Simulation summary

BaNb2O6 (Pmma) (-1.2% biaxial strain in the (001) plane) was studied in r2SCAN meta-GGA, where its longest distance from Ba to its first shell of neighbours equals 2.842 Å and its strain normal to the (001) plane equals 0.814 %.

Within r2SCAN meta-GGA, orthorhombic BaSi₂ (Pnma) (at 4 GPa) is found to have a longest distance from Ba to its first shell of neighbours of 3.634 Å and a change in volume of -9.199 %.

Within HSE06 hybrid DFT, B₂BaGa₂O₇ (Cmcm) (-1.5% biaxial strain in the (001) plane) is found to have a longest distance from Ba to its first shell of neighbours of 2.713 Å and a strain normal to the (001) plane of 1.091 %.

Within r2SCAN meta-GGA, Ba₂Cl₂PTl (P6̄m2) (+4.5% biaxial strain in the (0001) plane) (remark: doubtful) is found to have a longest distance from Ba to its first shell of neighbours of 3.551 Å.

BaRu2Ge2 (Fddd) (at 4.5 GPa) was studied in r2SCAN meta-GGA, where its longest distance from Ba to its first shell of neighbours equals 3.655 Å and its change in volume equals -4.082 %.

Within HSE06 hybrid DFT, BaSeSr₃Te₃ (Amm2) (+2% biaxial strain in the (010) plane) is found to have a longest distance from Ba to its first shell of neighbours of 3.524 Å and a strain normal to the (010) plane of -0.592 %.

Ba₂Lu₂O₅ (Ima2) was studied in r2SCAN meta-GGA, where its longest distance from Ba to its first shell of neighbours equals 2.946 Å.

Within r2SCAN meta-GGA, AgBaN (C2/c) (-1.2% uniaxial strain along [010]) is found to have a longest distance from Ba to its first shell of neighbours of 2.946 Å and a mean transverse strain of 0.422 %.

BaCaHN (P6₃mc) (+2.4% uniaxial strain along [0001]) was studied in HSE06 hybrid DFT (remark: doubtful: two programs disagree under PBEsol), where its longest distance from Ba to its first shell of neighbours equals 2.731 Å.

Within r2SCAN meta-GGA, AgBa₄NiO₈ (Cmmm) (+2% uniaxial strain along [100]) is found to have a longest distance from Ba to its first shell of neighbours of 2.943 Å and a mean transverse strain of -0.512 %.

Within HSE06 hybrid DFT, Ag₂BaO₃SeSi (Cmm2) (-2% biaxial strain in the (100) plane) is found to have a longest distance from Ba to its first shell of neighbours of 2.870 Å and a strain normal to the (100) plane of 1.893 %.

BaCaPb (Pnma) (at 2 GPa) was studied in r2SCAN meta-GGA, where its longest distance from Ba to its first shell of neighbours equals 4.558 Å and its change in volume equals -6.103 %.

Within r2SCAN meta-GGA, BaCu₂O₃ (Cmmm) (+0.5% biaxial strain in the (001) plane) is found to have a longest distance from Ba to its first shell of neighbours of 2.808 Å and a strain normal to the (001) plane of -0.442 %.

BaF₅Pd (Immm) (+0.5% biaxial strain in the (001) plane) was studied in r2SCAN meta-GGA, where its longest distance from Ba to its first shell of neighbours equals 2.617 Å and its strain normal to the (001) plane equals -0.067 %.

Ba₃O₇Ti₂ (Imm2) (-1% biaxial strain in the (010) plane) was studied in r2SCAN meta-GGA, where its longest distance from Ba to its first shell of neighbours equals 2.866 Å and its strain normal to the (010) plane equals 0.771 %.

Within DFT (PBEsol), BaO₆SrZr₂ (Amm2) (+1% biaxial strain in the (100) plane) is found to have a longest distance from Ba to its first shell of neighbours of 3.084 Å and a strain normal to the (100) plane of -0.536 %.

Within HSE06 hybrid DFT, Ba₂O₃Zn (Immm) (-1% uniaxial strain along [100]) is found to have a longest distance from Ba to its first shell of neighbours of 2.825 Å and a mean transverse strain of 0.231 %.

Ba5YC6 (C2/m) (at 3 GPa) was studied in DFT (PBEsol) (remark: doubtful: the result may have an error that comes from the set-up or the analysis), where its longest distance from Ba to its first shell of neighbours equals 3.031 Å.

Ba₅O₁₄SrTi₄ (Amm2) (at 1.5 GPa) was studied in r2SCAN meta-GGA, where its longest distance from Ba to its first shell of neighbours equals 2.854 Å and its change in volume equals -1.088 %.

Within HSE06 hybrid DFT, As₂Ba₂Hg (Cmc2₁) (-2.4% biaxial strain in the (001) plane) is found to have a longest distance from Ba to its first shell of neighbours of 3.466 Å.

BaCuO₂ (Cmmm) was studied in r2SCAN meta-GGA, where its longest distance from Ba to its first shell of neighbours equals 2.883 Å.

Ba₂BiHgSb (Cmc2₁) (-1.5% biaxial strain in the (001) plane) was studied in r2SCAN meta-GGA, where its longest distance from Ba to its first shell of neighbours equals 3.562 Å and its strain normal to the (001) plane equals 2.037 %.

Within r2SCAN meta-GGA, BaCaO₆Ru₂ (Pmn2₁) (at 2.5 GPa) is found to have a longest distance from Ba to its first shell of neighbours of 3.007 Å and a change in volume of -1.286 %.

BaCu₃O₄ (Cmmm) (+2.25% uniaxial strain along [001]) was studied in r2SCAN meta-GGA, where its longest distance from Ba to its first shell of neighbours equals 2.832 Å and its mean transverse strain equals -0.188 %.

Within HSE06 hybrid DFT, BaPdS₂ (Cmcm) (-3% biaxial strain in the (001) plane) is found to have a longest distance from Ba to its first shell of neighbours of 3.433 Å and a strain normal to the (001) plane of 1.865 %.

Within HSE06 hybrid DFT, Ba₅S₆Sn (C2/m) (-3% biaxial strain in the (100) plane) is found to have a longest distance from Ba to its first shell of neighbours of 3.228 Å and a strain normal to the (100) plane of 2.794 %.

orthorhombic BaCu₂Se₂ (+1.5% biaxial strain in the (001) plane) was studied in r2SCAN meta-GGA, where its longest distance from Ba to its first shell of neighbours equals 3.684 Å and its strain normal to the (001) plane equals -1.050 %.

AuBa (Pnma) (+0.75% uniaxial strain along [010]) was studied in r2SCAN meta-GGA, where its longest distance from Ba to its first shell of neighbours equals 3.435 Å and its mean transverse strain equals -0.373 %.